rhombohedral AgBiNCl (space group R3m) | LDA (VWN) | calculated electronic band gap 0.7 eV
hexagonal BN | rev-vdW-DF2 | calculated electronic band gap 3.5 eV; vs measured: band gap = 6.4 eV (hexagonal, approximate)